DFT results

monoclinic ordered AgInSe1.5S0.5 [Pm, monoclinic] / DFT-PBEsol / formation energy from the elements -0.33 eV per atom